Simulation summary

Q: What does HSE06 give for a neutral Nb vacancy in Nb2PtPd9 in P4/mmm (24-atom cell, from the pure elements) (remark: doubtful: it includes the strain energy of another functional's geometry)?
A: The defect formation energy is 2.9 eV.

Q: What does vdW-DF3-opt2 give for a two-dimensional crystal of PbSnSe2 (remark: doubtful)?
A: The electron affinity is 5.2 eV.

Q: What does PBEsol give for CoPtNi3 in I4mm?
A: The lattice constant a is 2.577 Å, the lattice constant c is 17.30 Å, the density is 12.44 g/cm³, the mean distance to the nearest neighbour is 2.469 Å and the shortest distance between two atoms is 2.433 Å.

Task: estimate the r2SCAN result for TiTaSb in I4/mmm.
Answer: energy of formation -0.4 eV per atom

Task: estimate the r2SCAN result for Zr4ZnGaC2 in P-6m2.
Answer: density of states within about 0.4 eV of the Fermi level 0.525 states/eV per atom

Q: What does r2SCAN give for As incorporated on the Si sublattice (site 2 of 3) in MoNi2Si3 in R3m (1 in 12)?
A: The substitution energy is 0.7 eV.

Q: What does LDA give for Mn incorporated on the Ru sublattice in RuPd7 in Fm-3m (1 in 4) (remark: doubtful: the run may have ended in a false, metastable or unconverged electronic or spin state)?
A: The density of states within about 0.4 eV of the Fermi level is 1.676 states/eV per atom, the net spin moment of the cell is 0.001 μB and the largest spin moment on one atom is 0.001 μB.

Q: What does MACE-MPA-0 (machine-learned potential) give for Cu5AgO2 in Cm (remark: doubtful: the cell and its end members may not have kept one structure)?
A: The energy of mixing from Ag3O and Cu3O in the P-31m structure is 7.727 meV/atom.

Q: What does r2SCAN give for BaCu2Sb2 in P4/nmm?
A: The energy of formation is -0.5 eV per atom.

Q: What does TM give for Ti5PtZn2 in I4/mmm?
A: The density of states within about 0.2 eV of the Fermi level is 1.125 states/eV per atom.

Task: estimate the optPBE-vdW result for the (110) surface plane of FePt4Pd4 in I4/mmm (17.4 Å film).
Answer: net moment 0.6 μB per atom

Task: estimate the vdW-DF-cx result for L12 Pt3Sn in Pm-3m.
Answer: density of states within about 0.4 eV of the Fermi level 0.341 states/eV per atom

Task: estimate the HSE06 result for the (110) surface of MgIrZn in I4mm (4.4 Å film).
Answer: theoretical band gap 0.0 eV

Task: estimate the HSE06 result for Sr2SiF8 in C2/m.
Answer: shortest distance between two atoms 1.654 Å

Q: What does GAM give for the (110) surface plane of zircon-type YCrO4 (10.0 Å film)?
A: The work function is 4.9 eV.

Q: What does BEEF-vdW give for BeAg2SnTe2S2 in C2?
A: The mean electron mass is 0.11 electron masses.

Q: What does r2SCAN give for the (11-20) surface plane of AgRu in R-3m (9.5 Å film)?
A: The density of states within about 0.2 eV of the Fermi level is 1.354 states/eV per atom.

Task: estimate the HSEsol result for SrMnSb2 in P4/nmm (remark: not the ground state).
Answer: net moment 1.2 μB per atom

Task: estimate the N12-SX result for K4AgCl5 in I4.
Answer: theoretical smallest direct gap 4.540 eV

Task: estimate the HISS result for Mg2Cd3SSe4 in R3m.
Answer: mean electron mass 0.17 electron masses

Task: estimate the r2SCAN result for the (010) surface plane of SrAgBi in Pnma (9.9 Å film).
Answer: ionization potential 3.5 eV

Q: What does LDA give for a neutral Sc vacancy in Sc3MnAl3Si2 in P31m (27-atom cell) (remark: not the ground state)?
A: The density of states within about 0.4 eV of the Fermi level is 0.572 states/eV per atom, the spin polarisation near the Fermi level is -43.31 % and the largest spin moment on one atom is 2.407 μB.

Q: What does r2SCAN+SOC give for Si substituting for Al (site 1 of 3) in Mg5Al9 in R-3m (1 in 36)?
A: The density of states within about 0.4 eV of the Fermi level is 0.388 states/eV per atom.

Q: What does r2SCAN+D4 give for a neutral vacant In site (site 3 of 3) in In3Al4P6As in Cm (42-atom cell) (remark: doubtful: the moment doesn't fit the electron count, so bands are partly filled on this k-mesh)?
A: The net spin moment of the cell is 2 μB and the largest spin moment on one atom is 0.447 μB.